LDA predicts that NbSn2S6 (C2/m) has a density of states within about 0.4 eV of the Fermi level of 0.289 states/eV per atom.
r2SCAN+SOC predicts that a neutral C-on-N antisite (C_N) (site 3 of 3) in monoclinic Zr8C3N4 (#12) (30-atom cell) has a density of states within about 0.4 eV of the Fermi level of 0.230 states/eV per atom.
SOGGA gives In at the Ag position (In_Ag) in tetragonal Pt9AgCu2 (#123) (1 in 4) a density of states within about 0.4 eV of the Fermi level of 0.871 states/eV per atom.
r2SCAN gives cubic perovskite SrFeO3 (#221) (remark: doubtful) a density of states within about 0.4 eV of the Fermi level of 0.154 states/eV per atom and a spin polarisation near the Fermi level of 1.89 %.